Q: What does HSE06 hybrid DFT give for Al4Cr2Zr in #139 (remark: doubtful: the cells may differ in a second way, such as a distortion that only some of them made, so their differences needn't come from the stated change)?
A: The N(E) within ~0.4 eV of EF is 0.445 states/eV per atom.

Task: estimate the HSE06+D3(BJ) result for a sheet of IrNiSe4 in C2/m (1 layer).
Answer: electron work function 5.59 eV

Q: What does r2SCAN+rVV10 give for indium at the chromium position (InCr) in L12 Pt3Cr (1 out of 8) (remark: doubtful)?
A: The net spin magnetization integrated over the cell is 20.97 μ_B.

Task: estimate the GGA-PBEsol result for Al3RhCu in #156.
Answer: mean atomic volume 15.0 A^3/atom

Q: What does MS0 give for an isolated sheet of HfMo2O8 (hafnium molybdate) in #164 (2-layer stack)?
A: The hole effective mass mh* harmonically averaged over directions is 5.014 mₑ.

Q: What does PBEsol+D3(BJ) give for bismuth at the silicon position (BiSi) (site 2 of 2) in Ge9Si2C in #156 (1 out of 6)?
A: The N(E) within ~0.4 eV of EF is 0.148 states/eV per atom.

Q: What does HSE06 hybrid DFT give for the Pt2RhRu3 (11-20) surface in #156 (8.1 Å thick)?
A: The calculated E_gap is 0.00 eV.

Q: What does HISS give for the Sn3Pd2RhYLa2 (010) surface in #38 (19.6 Å thick)?
A: The N(E) within ~0.2 eV of EF is 0.316 states/eV per atom.